Simulation summary

DFT (PBEsol) gives the (100) PtNiSi2 surface in No. 31 (8.8 Å thick film) a N(E) within ~0.2 eV of E_F of 0.443 states/eV per atom. DFT-LDA predicts that the (110) WGeSi surface in No. 107 (9.2 Å thick film) has a N(E) within ~0.2 eV of E_F of 0.601 states/eV per atom. DFT (PBE) gives TiRu2Cu in No. 123 a N(E) within ~0.2 eV of E_F of 1.125 states/eV per atom and an average v_F of 3.360 10⁵ m/s. DFT (PBE) predicts that MoN in No. 139 has a N(E) within ~0.2 eV of E_F of 0.477 states/eV per atom and an average v_F of 4.643 10⁵ m/s. DFT (PBE) gives the (11-20) surface of AuCu2 in P-3m1 (4.2 Å film) (remark: doubtful) a N(E) within ~0.2 eV of E_F of 0.412 states/eV per atom. DFT (PBEsol) gives the (110) W6C5 surface in No. 12 (13.1 Å thick film) a N(E) within ~0.2 eV of E_F of 0.391 states/eV per atom. LDA (VWN) predicts that epsilon-HfH2 in No. 139 has a N(E) within ~0.2 eV of E_F of 0.169 states/eV per atom. r2SCAN meta-GGA gives the (010) surface of Nb2AsP in Imm2 (6.9 Å film) a N(E) within ~0.2 eV of E_F of 0.518 states/eV per atom. r2SCAN meta-GGA gives the (100) TiSi2-type TiGe2 surface (6.2 Å thick film) a N(E) within ~0.2 eV of E_F of 0.761 states/eV per atom. DFT (PBEsol) gives TiCoNiAl in P4mm a N(E) within ~0.2 eV of E_F of 0.931 states/eV per atom and an average v_F of 2.673 10⁵ m/s. r2SCAN meta-GGA gives the (100) surface of MnP-type CrP in Pnma (8.0 Å film) a N(E) within ~0.2 eV of E_F of 0.625 states/eV per atom, a near-E_F spin polarization of -9.77 % and a largest on-site spin moment of 2.221 μ_B. r²SCAN+D3(BJ)-ATM gives Sc3RuC4 in No. 71 a N(E) within ~0.2 eV of E_F of 0.316 states/eV per atom. DFT-LDA gives CrAlB3 in No. 8 (remark: doubtful) a N(E) within ~0.2 eV of E_F of 0.165 states/eV per atom. DFT (PBEsol) gives the (010) RhSi surface in No. 14 (4.6 Å thick film) a N(E) within ~0.2 eV of E_F of 0.420 states/eV per atom. DFT (PBE) gives a (11-20) thin film of CoAg (film thickness ~8 Å) a N(E) within ~0.2 eV of E_F of 1.029 states/eV per atom, a near-E_F spin polarization of -66.06 % and a largest on-site spin moment of 1.784 μ_B. DFT (PBEsol) gives the (001) Au3Cd2 surface in No. 12 (4.7 Å thick film) (remark: doubtful) a N(E) within ~0.2 eV of E_F of 0.265 states/eV per atom.